We ran r²SCAN+rVV10 on the (100) surface of InSb3Se6 [P21/m] and found that its surface energy is 0.18 J/m2.

We ran r²SCAN+rVV10 on the (201) surface of F [Cmce] and found that its surface energy is 0.11 J/m2.

When the (10-14) surface of Y4Mg3Tl [R-3m] is calculated with r²SCAN, the surface energy is 1.10 J/m2.

We ran r²SCAN on the (111) surface of Ce2Rh4Pt2B [P4/mmm] and found that its surface energy is 1.86 J/m2.

We ran r²SCAN on the (11-1) surface of Pd5P [C2/m] and found that its surface energy is 1.45 J/m2.

When the (010) surface of NaNpO4 [Cmmm] is calculated with r²SCAN, the surface energy is 0.21 J/m2.

We ran r²SCAN on the (001) surface of Fe2Be [I4/mcm] and found that its surface energy is 2.82 J/m2.

We ran r²SCAN on the (11-1) surface of double perovskite Sr2YSbO6 and found that its surface energy is 1.24 J/m2.

We ran r²SCAN on the (331) surface of TaNbTc2 [Fm-3m] and found that its surface energy is 3.27 J/m2.

We ran r²SCAN on the (210) surface of CrNiP [Pnma] and found that its surface energy is 1.43 J/m2.

We ran r²SCAN on the (100) surface of Y3PbC [Pm-3m] and found that its surface energy is 1.00 J/m2.

When the (311) surface of InSb is calculated with r²SCAN, the surface energy is 0.53 J/m2.

We ran r²SCAN on the (10-10) surface of Sc2Mn3Cu9Sb7 [P-6] and found that its surface energy is 0.57 J/m2.

We ran r²SCAN on the (010) surface of Mg2Rh3Si [Cmmm] and found that its surface energy is 1.83 J/m2.

When the (321) surface of Cu3Ni4ScO12 [Im-3] is calculated with r²SCAN (remark: perhaps lowered by a distortion), the surface energy is 1.39 J/m2.

When the (100) surface of half-Heusler TiCoSb [F-43m] (spin-restricted) is calculated with r²SCAN, the surface energy is 2.14 J/m2.